Calculated properties

At the r2SCAN level, an In atom (bonded to 6 O; 3.74 Å from the defect) at an O vacancy holding two H (charge +2; as one H on metal and a hydroxyl; the missing O was bonded to 4 In; nearest metals In at 1.9 Å, In at 2.2 Å, In at 2.3 Å, In at 2.5 Å and In at 3.7 Å) in In2O3 (amorphous) (remark: not checked against measurements; a learned potential made the glass; without the cell's charged background, about 0.2 eV higher per unit of positive charge; with the core hole its sign may differ) shows an initial-state In 1s binding-energy shift (relative to its element's mean in the defect-free film) of 0.34 eV and an initial-state In 1s binding-energy shift (relative to the same atom without the defect) of 0.06 eV. According to RPBE, h-TiAl2 (with the a axis shorter than b) (remark: not checked against measurements) has a ballistic conductance per area (across the (111) plane) of 0.409 ×10¹⁵ S/m² and a ballistic conductance per area (mean over all planes) of 0.389 ×10¹⁵ S/m². At the HISS level, the Be_Al–V_Al pair in wurtzite AlN (net spin 2 μB at charge +2 and 1 μB at charge +1) (remark: the same atoms are lower as another defect; such values missed their lab check) shows an emission width at 0 K (electron capture at charge +2) of 0.59 eV. According to rev-vdW-DF2, the elementary step CH3N(CH2)CHCHN(CH2)CH2* → CH3N(CH)CHCHN(CH2)CH2* + H* on the Ni-terminated (100) surface of δ-Ni2Si (axes b < a < c) (remark: this method missed its lab check) has an activation barrier from the adsorbed reactant of 0.88 eV. At the r2SCAN on HSE06 geometries level, the V_Al–V_O pair in θ-Al2O3 (charge -2, spin 1/2, on the Al site with 4 O at a mean 1.77 Å and the O site with 3 Al at a mean 1.83 Å, about Cs symmetry, nucleus: Al with 6 O at 1.84 to 1.96 Å, part of the defect, 4.75 Å from the atom with the most spin) shows a quadrupole coupling eQVzz/h of ²⁷Al of 5.06 MHz and a net spin on the atom (in its Voronoi cell) of 0.000 electrons. At the transition-state theory on rev-vdW-DF2//r2SCAN+rVV10 level, the reaction PH3(g) → PH2* + H* (dissociative adsorption) at the two atoms of one dimer (bare Si and bare Si) on clean Si0.5Ge0.5(001)-(2×1) (2.46 nm² cell) (remark: r2SCAN+rVV10 missed its lab check on barriers; one random arrangement of the alloy) shows a log10 of the rate constant of crossing the barrier in s⁻¹ (from the adsorbed state, 800 °C) of 8.9 and a log10 of the rate constant of crossing the barrier in s⁻¹ (from the adsorbed state, 1000 °C) of 9.5. According to r2SCAN, an O atom (bonded to 2 In, 1 Ga and 1 Zn; 3.19 Å from the defect) at interstitial H (charge -1; as H on metal; nearest metals In at 1.9 Å, In at 2.0 Å, In at 2.2 Å, Zn at 2.9 Å and In at 3.5 Å) in amorphous multicomponent oxide with In, Ga and Zn cations in a mole ratio of 5:1:6 (remark: not checked against measurements; a learned potential made the glass; usually not the lowest form at this charge; includes a lasting rearrangement of the glass; without the cell's charged background, about 0.2 eV higher per unit of positive charge; with the core hole its sign may differ) has an initial-state O 1s binding-energy shift (relative to its element's mean in the defect-free film) of 0.58 eV and an initial-state O 1s binding-energy shift (relative to the same atom without the defect) of -0.06 eV. At the r2SCAN level, an O atom (bonded to 1 In, 1 Ga and 2 Zn; 3.30 Å from the defect) at an O vacancy holding two H (charge +2; as one H on metal and a hydroxyl; the missing O was bonded to 2 In and 1 Ga; nearest metals Ga at 1.9 Å, In at 2.0 Å, In at 2.3 Å, Ga at 3.3 Å and Zn at 3.6 Å) in amorphous InGaZnO4 (cooled at 3 K/ps) (remark: such values missed their lab check; a learned potential made the glass) shows a quadrupole coupling C_Q of ¹⁷O of -2.36 MHz and a field-gradient asymmetry η of 0.79. According to PBE0-D3(BJ), the gas-phase reaction [Ag(NH2)]2 → 2 Ag(NH2) (remark: not checked against measurements) has a dissociation enthalpy at 298 K of 180.2 kJ/mol and a reaction entropy at 298 K and 1 bar of 172 J/(mol K). According to scalar-relativistic r2SCAN, an isolated pair of neutral Cl and I atoms (lowest electronic state found) has a highest occupied orbital energy (0.25 Å apart) of -1.48 eV, a highest occupied orbital energy (0.3 Å apart) of -3.49 eV, a highest occupied orbital energy (0.35 Å apart) of -2.76 eV, a highest occupied orbital energy (0.4 Å apart) of -3.00 eV, a highest occupied orbital energy (0.45 Å apart) of -3.09 eV and a highest occupied orbital energy (0.5 Å apart) of -3.11 eV. According to r2SCAN, an O atom (bonded to 3 In; to 4 In without the defect; 3.75 Å from the defect) at interstitial H (charge +1; as a hydroxyl; nearest metals Zn at 2.6 Å, In at 2.7 Å, Zn at 2.8 Å, In at 2.9 Å and In at 3.2 Å) in amorphous In-Zn oxide (In:Zn = 5:1) (remark: such values missed their lab check; a learned potential made the glass) has a quadrupole coupling C_Q of ¹⁷O of 4.16 MHz and a field-gradient asymmetry η of 0.61. At the RPBE//rev-vdW-DF2 level, an overlayer of CO species on the ScSi(010) slab terminated by both Sc and Si atoms (bulk axes c < a < b) (1.16 nm² cell) (remark: not checked against measurements; the surface itself rearranges; at best metastable in rev-vdW-DF2; the program warned about an electronic state; may be far too high, as forms that rebuild the surface were set aside) shows a mean adsorption energy per adsorbate (negative if bound) (14.6 per nm²) of -0.22 eV.